Calculated properties

scandium aluminum oxide (Sc3AlO6) [R-3] was studied in DFT-r2SCAN, where its formation enthalpy equals -3.72 eV atom⁻¹. ZrNBr on In2Se3-tet was studied in r²SCAN+rVV10 with HSE06 band edges, where its conduction band offset Ec(ZrNBr) − Ec(In2Se3-tet) equals -0.443 eV.